Simulation summary

## MoTc2Ga (Fm-3m), spin-orbit: if heavy
r2SCAN with the coupling to phonons results
linear specific heat coefficient γel (r2SCAN, incl. any SOC correction): 9.28 mJ/(mol K²)

## Ti2BN (Cmcm)
r2SCAN with the coupling to phonons results
linear specific heat coefficient γel (r2SCAN, incl. any SOC correction): 4.75 mJ/(mol K²)

## CoBe2 (P-62m), spin-orbit: if heavy
r2SCAN with the coupling to phonons results
linear specific heat coefficient γel (r2SCAN, incl. any SOC correction): 3.21 mJ/(mol K²)

## Ti6Si2B (P-62m), spin-orbit: if heavy
r2SCAN with the coupling to phonons results
linear specific heat coefficient γel (r2SCAN, incl. any SOC correction): 12.41 mJ/(mol K²)

## Ti4NbN5 (I4/m), spin-orbit: if heavy
r2SCAN with the coupling to phonons results
linear specific heat coefficient γel (r2SCAN, incl. any SOC correction): 15.59 mJ/(mol K²)

## Sr3LaSi8 (P-4m2), spin-orbit: if heavy
r2SCAN with the coupling to phonons results
linear specific heat coefficient γel (r2SCAN, incl. any SOC correction): 11.59 mJ/(mol K²)

## Ni3PdCd2Ga2 (P4/mmm), spin-orbit: if heavy
r2SCAN with the coupling to phonons results
linear specific heat coefficient γel (r2SCAN, incl. any SOC correction): 9.08 mJ/(mol K²)

## Ba4O3 (R-3m)
r2SCAN with the coupling to phonons results
linear specific heat coefficient γel (r2SCAN, incl. any SOC correction): 9.62 mJ/(mol K²)

## TaNb2Sn (Cmcm)
Eliashberg theory (on r2SCAN's linear response, with PBEsol's spin-orbit correction) results
linear specific heat coefficient γel (r2SCAN, incl. any SOC correction): 12.12 mJ/(mol K²)
superconducting transition temperature from anisotropic Eliashberg theory in r2SCAN, including any correction for spin-orbit coupling: 4.2 K
electron-phonon coupling strength: 0.68
superconducting critical temperature Tc from the isotropic Eliashberg equations: 3.5 K
superconducting gap variation across the Fermi surface (r2SCAN, SOC-corrected where applicable): 64 %
r2SCAN London penetration depth λL in the clean limit, including any SOC correction: 88 nm
expt.: TaNb2Sn (Pm-3n): superconducting temperature = 16.4 K

## SrMg2Ag4 (I4/mmm)
r2SCAN with the coupling to phonons results
linear specific heat coefficient γel (r2SCAN, incl. any SOC correction): 8.29 mJ/(mol K²)

## ScNb2C2N (I4/mmm), spin-orbit: if heavy
r2SCAN with the coupling to phonons results
linear specific heat coefficient γel (r2SCAN, incl. any SOC correction): 6.14 mJ/(mol K²)

## ScMoC2 (P63/mmc), spin-orbit: if heavy
r2SCAN with the coupling to phonons results
linear specific heat coefficient γel (r2SCAN, incl. any SOC correction): 26.98 mJ/(mol K²)